Calculated properties

PBEsol ΔSCF on r2SCAN+rVV10 geometries gives an Al atom (bonded to H and 2 C, and to N of the surface) of intact adsorbed AlHMe2 on bare TiN (100) substrate (coverage 0.86 per nm²) (remark: not checked against measurements) a core-level Al 2p3/2 binding-energy shift (relative to Al bonded to H and 2 C in gaseous AlHMe2, after adding the adsorbate-free surface's work function) of -3.44 eV.
r2SCAN ΔSCF on r2SCAN+rVV10 geometries predicts that an Al atom (in C2H6Al; bonded to 2 C, and to 2 O and 2 Mg of the surface) of the adsorbed product of the step AlMe3 → AlMe2* + Me* on bare MgO(100) (coverage 0.71 per nm²) (remark: not checked against measurements; the product may have lower forms) has a core-level Al 2p3/2 binding-energy shift (relative to Al bonded to 3 C in gaseous AlMe3) of -1.94 eV, an initial-state part of the Al 2p3/2 shift (relative to Al bonded to 3 C in gaseous AlMe3) of -0.70 eV and a final-state (screening) part of the Al 2p3/2 shift (relative to Al bonded to 3 C in gaseous AlMe3) of -1.24 eV.
r2SCAN ΔSCF on r2SCAN+rVV10 geometries predicts that a surface Al atom (bonded to 5 O; 2.4 Å below the adsorbate-free surface's top heavy atom) beside intact adsorbed PH3 on bare amorphous Al2O3 (coverage 0.90 per nm²) (remark: its lab check passed, but had no case like this; one small patch, and a learned potential made the glass) has a core-level Al 2p3/2 binding-energy shift (relative to the substrate's own line) of 0.26 eV, an initial-state part of the Al 2p3/2 shift (relative to the substrate's own line) of 0.13 eV and a final-state (screening) part of the Al 2p3/2 shift (relative to the substrate's own line) of 0.13 eV.
HSE06 ΔSCF on r2SCAN+rVV10 geometries predicts that a surface Al atom (bonded to 3 N and F; 1.8 Å below the adsorbate-free surface's top heavy atom) beside intact adsorbed pyridine on AlN(0001), with three F for every four top Al atoms (coverage 1.00 per nm²) (remark: its lab check passed, but had no case like this; the slab has an unscreened polarization field; the slab's own field lowers the top's lines by roughly 0.55 eV against the substrate's; a bond of the surface opens) has a core-level Al 2p3/2 binding-energy shift (relative to the substrate's own line) of 0.80 eV.
PBEsol ΔSCF on r2SCAN+rVV10 geometries predicts that an Al atom (bonded to 3 Cl, and to N of the surface) of intact adsorbed AlCl3 on F- and NH-terminated amorphous Si₃N₄ (4.3 and 4.3 per nm², respectively) (coverage 0.86 per nm²) (remark: not checked against measurements; one small patch, and a learned potential made the glass; the surface is metastable, as it has a lower form) has a core-level Al 2p3/2 binding-energy shift (relative to Al bonded to 3 Cl in gaseous AlCl3) of -3.05 eV.
PBEsol ΔSCF on r2SCAN+rVV10 geometries predicts that an Al atom (in AlCl2; bonded to 2 Cl, and to 2 O of the surface) of the adsorbed product of the step O-H* + AlCl3 → O-AlCl2* + HCl on hydroxylated w-ZnO(101̄0), 3.0 OH_t + 3.0 OH_b + 3.0 H₂O per nm² (coverage 0.75 per nm²) (remark: not checked against measurements; the product may have lower forms) has a core-level Al 2p3/2 binding-energy shift (relative to Al bonded to 3 Cl in gaseous AlCl3) of -3.47 eV.
r2SCAN ΔSCF on r2SCAN+rVV10 geometries predicts that an Al atom (bonded to 2 C and Cl, and to F of the surface) of intact adsorbed AlMe2Cl on fluorinated monoclinic HfO2(-111), with 18.3 F per nm² (coverage 0.76 per nm²) (remark: not checked against measurements; the surface is metastable, as it has a lower form; a bond of the surface opens) has a core-level Al 2p3/2 binding-energy shift (relative to Al bonded to 2 C and Cl in gaseous AlMe2Cl) of -0.75 eV, an initial-state part of the Al 2p3/2 shift (relative to Al bonded to 2 C and Cl in gaseous AlMe2Cl) of 0.27 eV and a final-state (screening) part of the Al 2p3/2 shift (relative to Al bonded to 2 C and Cl in gaseous AlMe2Cl) of -1.02 eV.
HSE06 ΔSCF on r2SCAN+rVV10 geometries predicts that an Al atom (in AlCl2; bonded to 2 Cl, and to 2 O of the surface) of the adsorbed product of the step O-H* + AlCl3 → O-AlCl2* + HCl on hydroxylated anatase TiO₂(001) slab with 4.7 terminally bound OH per nm² of surface (coverage 0.78 per nm²) (remark: not checked against measurements; the real surface's full reconstruction is left out; the product may have lower forms) has a core-level Al 2p3/2 binding-energy shift (relative to Al bonded to 3 Cl in gaseous AlCl3) of -2.74 eV.
PBEsol ΔSCF on r2SCAN+rVV10 geometries gives an Al atom (in C2H6Al; bonded to 2 C, and to 2 S of the surface) of the adsorbed product of the step S-H* + AlMe3 → S-AlMe2* + CH4 on zinc-blende ZnS(110), with one H2S for each top Zn, a third of them split into SH and H (coverage 0.82 per nm²) (remark: not checked against measurements; the surface is metastable, as it has a lower form; the product may have lower forms) a core-level Al 2p3/2 binding-energy shift (relative to Al bonded to 3 C in gaseous AlMe3) of -1.52 eV.
PBEsol ΔSCF on r2SCAN+rVV10 geometries predicts that an Al atom (bonded to 3 H and N, and to 3 Mo of the surface) of intact adsorbed AlH3(NMe3) on clean Mo(110) (coverage 0.89 per nm²) (remark: not checked against measurements; at best metastable, as a reacted form is lower) has a core-level Al 2p3/2 binding-energy shift (relative to Al bonded to 3 H and N in gaseous AlH3(NMe3), after adding the adsorbate-free surface's work function) of -0.54 eV.